DFT results

Calculations on FeNi2ZnN (P4/mmm) with r2SCAN meta-GGA yield a 2p-projected electron count per N site in the occupied bands of 4.4 and a centre of gravity of the occupied N 2p states with respect to the Fermi energy of -6.84 eV. Calculations on C10H16Cl2N2O4 (P2_1/c) with r²SCAN+rVV10 yield a 2p-projected electron count per C site in the occupied bands of 2.6, a mean energy of the filled carbon 2p states measured from the valence band edge of -5.82 eV, a 1s-projected electron count per H site in the occupied bands of 0.5, a mean energy of the filled hydrogen 1s states measured from the valence band edge of -5.71 eV, a 2p-projected electron count per O site in the occupied bands of 4.6 and a mean energy of the filled oxygen 2p states measured from the valence band edge of -3.77 eV. With r2SCAN meta-GGA, we obtain for Ce2Pd4In5 (P2_1/m) a 5d-projected electron count per Ce site in the occupied bands of 2.1, a centre of gravity of the occupied Ce 5d states with respect to the Fermi energy of -2.65 eV, a 4f-projected electron count per Ce site in the occupied bands of 1.2, a centre of gravity of the occupied Ce 4f states with respect to the Fermi energy of -0.45 eV, a 4d-projected electron count per Pd site in the occupied bands of 9.3 and a centre of gravity of the occupied Pd 4d states with respect to the Fermi energy of -3.39 eV. With r2SCAN meta-GGA, we obtain for Sr3Rh4Ga2 (C2/m) a 4d-projected electron count per Rh site in the occupied bands of 8.6, a centre of gravity of the occupied Rh 4d states with respect to the Fermi energy of -2.02 eV, a 4s-projected electron count per Ga site in the occupied bands of 1.4, a centre of gravity of the occupied Ga 4s states with respect to the Fermi energy of -6.66 eV, a 4p-projected electron count per Ga site in the occupied bands of 2.3 and a centre of gravity of the occupied Ga 4p states with respect to the Fermi energy of -2.74 eV. Calculations on Sr2Pd2In (C2/c) with r2SCAN meta-GGA yield a 4d-projected electron count per Pd site in the occupied bands of 9.5, a centre of gravity of the occupied Pd 4d states with respect to the Fermi energy of -2.88 eV, a 5s-projected electron count per In site in the occupied bands of 1.5, a centre of gravity of the occupied In 5s states with respect to the Fermi energy of -5.53 eV, a 5p-projected electron count per In site in the occupied bands of 2.6 and a centre of gravity of the occupied In 5p states with respect to the Fermi energy of -2.00 eV. Calculations on Zr6RuAs2 (P-62m) with r2SCAN meta-GGA yield a 4p-projected electron count per As site in the occupied bands of 3.8 and a centre of gravity of the occupied As 4p states with respect to the Fermi energy of -3.83 eV. With r2SCAN meta-GGA, we obtain for Rh2TaIn (I4/mmm) a 5p-projected electron count per In site in the occupied bands of 2.3 and a centre of gravity of the occupied In 5p states with respect to the Fermi energy of -4.05 eV. With r2SCAN meta-GGA, we obtain for Y2PdGa2 (C2/m) a 4d-projected electron count per Y site in the occupied bands of 1.9, a centre of gravity of the occupied Y 4d states with respect to the Fermi energy of -1.95 eV, a 4d-projected electron count per Pd site in the occupied bands of 9.2, a centre of gravity of the occupied Pd 4d states with respect to the Fermi energy of -3.36 eV, a 4s-projected electron count per Ga site in the occupied bands of 1.1 and a centre of gravity of the occupied Ga 4s states with respect to the Fermi energy of -6.35 eV. Calculations on NiAsO3 (P1) with r²SCAN+U yield a 3d-projected electron count per Ni site in the occupied bands of 8.2, a mean energy of the filled nickel 3d states measured from the valence band edge of -2.91 eV, a 4s-projected electron count per As site in the occupied bands of 0.9, a mean energy of the filled arsenic 4s states measured from the valence band edge of -8.12 eV, a 4p-projected electron count per As site in the occupied bands of 1.5 and a mean energy of the filled arsenic 4p states measured from the valence band edge of -4.87 eV. Calculations on Ca3Ag2Ga7 (R-3m) with r2SCAN meta-GGA yield a 4d-projected electron count per Ag site in the occupied bands of 9.7, a centre of gravity of the occupied Ag 4d states with respect to the Fermi energy of -5.48 eV, a 4s-projected electron count per Ga site in the occupied bands of 1.2, a centre of gravity of the occupied Ga 4s states with respect to the Fermi energy of -6.32 eV, a 4p-projected electron count per Ga site in the occupied bands of 2.5 and a centre of gravity of the occupied Ga 4p states with respect to the Fermi energy of -3.18 eV. Calculations on Cu3ZnV4O14 (P1) with r²SCAN+U yield a 3d-projected electron count per Cu site in the occupied bands of 9.1, a mean energy of the filled copper 3d states measured from the valence band edge of -3.22 eV, a 3d-projected electron count per Zn site in the occupied bands of 9.9, a mean energy of the filled zinc 3d states measured from the valence band edge of -4.33 eV, a 3d-projected electron count per V site in the occupied bands of 2.9 and a mean energy of the filled vanadium 3d states measured from the valence band edge of -3.45 eV. Calculations on rock-salt CrN with r2SCAN meta-GGA yield a 3d-projected electron count per Cr site in the occupied bands of 4.4, a mean energy of the filled chromium 3d states measured from the valence band edge of -2.81 eV, a 2p-projected electron count per N site in the occupied bands of 4.3 and a mean energy of the filled nitrogen 2p states measured from the valence band edge of -4.52 eV.